[DFT (PBE)] Sc5InN6 in P2/m, neutral Sc vacancy (site 2 of 3), 24-atom cell (remark: doubtful): total spin magnetic moment of the cell = 0.380 μ_B, maximum atom-resolved spin moment = 0.109 μ_B
[DFT (PBEsol)] orthorhombic HfSiO4 in Cmmm, no. 65, (010) facet, 13.0 Å thick layer: EA = 5.72 eV
[MACE-MPA-0 (machine-learned potential)] Lu2TaNbO8 in Immm: Hill shear modulus = 81.92 GPa, Hill Young's modulus EH = 213.0 GPa, highest Γ-point phonon frequency of the simulation cell = 773.0 cm^-1, νH = 0.300, polycrystalline P-wave velocity = 5.992 km/s, vt (polycrystal) = 3.203 km/s
[r2SCAN+rVV10] cubic Th-Ni compound ThNi2 in Fd-3m, no. 227: mean density of states in a window of roughly ±0.4 eV centred on EF = 0.960 states/eV per atom
[MACE-MPA-0 (machine-learned potential)] orthorhombic Zr3NbO8 (zirconium niobium oxide) in Pmm2, no. 25, neutral Zr vacancy (V_Zr) (site 2 of 2), 24-site supercell, all Δμ = 0 relative to the elemental phases: E_f = 8.86 eV
[SevenNet-0 (machine-learned potential)] orthorhombic ordered YSc2.5In0.5N4 in C222, no. 21: Hill shear modulus = 95.54 GPa, Hill Young's modulus EH = 245.4 GPa, νH = 0.284
[MACE-MPA-0+D3(BJ) (machine-learned potential)] cubic ordered TiNiSi0.25Ge0.75 in P-43m, no. 215: vt (polycrystal) = 3.350 km/s, θD from elastic constants = 457.3 K
[HSE06@PBE] orthorhombic LaSO in Cmce, no. 64, (110) facet, 8.0 Å thick layer: valence band maximum below the vacuum level = 4.18 eV